Crystal & Symmetry & System & Method & Remark & Substitutional energy [eV] \\
\hline
monoclinic wolframite-type CuO4W & - & Y_{W}, substituted fraction x = 1/4 & HSE06 hybrid DFT & not the ground state & 3.1 \\
trigonal ordered CdSe0.125Te0.875 & P3m1 & As_{Se}, substituted fraction x = 1/4 & r2SCAN meta-GGA & - & 2.1 \\
monoclinic Ge2HfN8Si3 & C2/m & Ga_{Si} (6-fold site), substituted fraction x = 1/6 & MS1 & doubtful: it includes the strain energy of another functional's geometry & 2.7 \\
tetragonal ordered Hg0.2Zn0.8Te & I-4m2 & As_{Te} (site 1 of 3), substituted fraction x = 1/25 & r2SCAN meta-GGA & - & 1.3 \\
trigonal NTa2 & P-31m & Cd_{Ta}, substituted fraction x = 1/18 & optB88-vdW & doubtful: it includes the strain energy of another functional's geometry & 3.2 \\
monoclinic Ag2Au6Zn3 & C2/m & Hg_{Ag}, substituted fraction x = 1/6 & r2SCAN-L & doubtful: it includes the strain energy of another functional's geometry & 0.5 \\
VSb2Se4 & P-1 & Mo substituting for V (site 1 of 2), 1 in 4 & MACE-MPA-0 (machine-learned potential) & doubtful: it includes the strain energy of another functional's geometry & 1.4 \\
Ga6PAs3Sb2 & C2 & Cd substituting for Ga (next to 2 As, 1 P and 1 Sb), 1 in 24 & r2SCAN meta-GGA & doubtful & 0.9 \\
rhombohedral Al2Co3Mo3 & R32 & Sn_{Al}, substituted fraction x = 1/8 & r2SCAN+SOC & doubtful: it includes the strain energy of another functional's geometry & 1.2 \\
tetragonal Pd6ScTi & P4/mmm & Ag_{Pd} (next to 8 Pd and 4 Ti), substituted fraction x = 1/24 & r2SCAN meta-GGA & doubtful & 0.5 \\
rhombohedral CY5 & R-3m & N_{C}, substituted fraction x = 1/4 & MACE-MPA-0 (machine-learned potential) & - & -2.6 \\
orthorhombic S8TaV2W & Pmm2 & Sb_{V} (site 1 of 2), substituted fraction x = 1/4 & r2SCAN+rVV10 & doubtful & 4.8 \\
tetragonal Ag3La4Pd & P4/mmm & Cd_{Pd}, substituted fraction x = 1/4 & r2SCAN+SOC & doubtful: it includes the strain energy of another functional's geometry & 0.8 \\
LaGaBi2 & P6/mmm & Te substituting for Bi (next to 4 Bi and 4 La), 1 in 24 & r2SCAN+SOC & doubtful: it includes the strain energy of another functional's geometry & -0.8 \\
trigonal PdScY & P31m & In_{Sc}, substituted fraction x = 1/9 & r2SCAN meta-GGA & - & -0.9 \\
hexagonal ordered Hg0.5Zn0.5S0.5Te0.5 & P6_3mc & As_{Te}, substituted fraction x = 1/8 & TM & doubtful: it includes the strain energy of another functional's geometry & 1.1 \\